Calculated properties

Formula & Space group & Functional & Result \\
\hline
K3Se2S & P-62m & r2SCAN+rVV10 & zz component of the Se electric-field-gradient tensor in its principal axis system 62.6 ×10²¹ V/m²; EFG asymmetry (Se) 0.00; zz component of the S electric-field-gradient tensor in its principal axis system 28.3 ×10²¹ V/m²; EFG asymmetry (S) 0.00; modulus of the sulfur nuclear quadrupole coupling e²Qq/h 47.5 MHz; highest-frequency S NQR line 23.8 MHz \\
KAg2MnCl6 & P1 & r2SCAN+U+rVV10 & zz component of the K electric-field-gradient tensor in its principal axis system 1.08 ×10²¹ V/m²; EFG asymmetry (K) 0.09; modulus of the potassium nuclear quadrupole coupling e²Qq/h 1.57 MHz; highest-frequency K NQR line 0.787 MHz; zz component of the Mn electric-field-gradient tensor in its principal axis system 0.48 ×10²¹ V/m²; EFG asymmetry (Mn) 0.46 \\
orthorhombic Ba2ZnZrS5 & Cmc21, No. 36 & r2SCAN+rVV10 & zz component of the Zn electric-field-gradient tensor in its principal axis system 8.24 ×10²¹ V/m²; EFG asymmetry (Zn) 0.34; modulus of the zinc nuclear quadrupole coupling e²Qq/h 24.3 MHz; highest-frequency Zn NQR line 7.14 MHz; zz component of the Zr electric-field-gradient tensor in its principal axis system -6.69 ×10²¹ V/m²; EFG asymmetry (Zr) 0.53 \\
orthorhombic Ba3ZnSi3 & Imm2, No. 44 & r²SCAN & zz component of the Zn electric-field-gradient tensor in its principal axis system 10.6 ×10²¹ V/m²; EFG asymmetry (Zn) 0.30; modulus of the zinc nuclear quadrupole coupling e²Qq/h 31.3 MHz; highest-frequency Zn NQR line 9.23 MHz \\
monoclinic LaThNi2 & P21/m, No. 11 & r²SCAN & zz component of the La electric-field-gradient tensor in its principal axis system 4.98 ×10²¹ V/m²; EFG asymmetry (La) 0.61; modulus of the lanthanum nuclear quadrupole coupling e²Qq/h 24.8 MHz; highest-frequency La NQR line 5.11 MHz; zz component of the Th electric-field-gradient tensor in its principal axis system 16.3 ×10²¹ V/m²; EFG asymmetry (Th) 0.14 \\
Ca4AsS2Br & I4/mmm & r2SCAN+rVV10 & zz component of the As electric-field-gradient tensor in its principal axis system -4.41 ×10²¹ V/m²; EFG asymmetry (As) 0.00; modulus of the arsenic nuclear quadrupole coupling e²Qq/h 33.1 MHz; highest-frequency As NQR line 16.6 MHz; zz component of the S electric-field-gradient tensor in its principal axis system 0.44 ×10²¹ V/m²; EFG asymmetry (S) 0.00 \\
monoclinic Cs3SbS4·H2O & P21/c, No. 14 & r2SCAN+rVV10 & zz component of the Sb electric-field-gradient tensor in its principal axis system 1.14 ×10²¹ V/m²; EFG asymmetry (Sb) 0.89; modulus of the antimony nuclear quadrupole coupling e²Qq/h 14.9 MHz; highest-frequency Sb NQR line 4.01 MHz; zz component of the O electric-field-gradient tensor in its principal axis system -13.2 ×10²¹ V/m²; EFG asymmetry (O) 0.84 \\
tetragonal LaCuGa2Al4 & P4/mmm, No. 123 & r²SCAN & zz component of the La electric-field-gradient tensor in its principal axis system 5.60 ×10²¹ V/m²; EFG asymmetry (La) 0.00; modulus of the lanthanum nuclear quadrupole coupling e²Qq/h 27.9 MHz; highest-frequency La NQR line 5.98 MHz; zz component of the Cu electric-field-gradient tensor in its principal axis system 1.25 ×10²¹ V/m²; EFG asymmetry (Cu) 0.00 \\